DFT results

formula  symmetry  system  theory  remark  surface energy per unit area [J/m²]
La2STe2  Cmc21  (010) surface, 8.8 Å film  vdW-DF3-opt1  doubtful: it includes the strain energy of another functional's geometry  0.83
Au5Ag6Ga  Immm, #71  (001) slab, film thickness 6.0 Å  r²SCAN+SOC  doubtful: it includes the strain energy of another functional's geometry  1.07
Co3Cu4  Imm2  (110) surface, 10.1 Å film  MEAM (force field)  -  1.44
BaPtIn3  P4/nmm  (100) surface, 9.6 Å film  HSE06  doubtful: it includes the strain energy of another functional's geometry  0.72
Mg6Pt2Ag  P-3m1  (10-10) surface, 15.9 Å film  r2SCAN  -  1.05
Zr2Pt3Si4  Cmce  (110) surface, 10.1 Å film  PBEsol  -  1.63
TaMoFe4  P-3m1, #164  (10-10) slab, film thickness 4.0 Å  PBEsol  -  3.37
Ti3RuZn2  P4/mmm  (101) surface, 8.8 Å film  MACE-MPA-0 (machine-learned potential)  -  1.99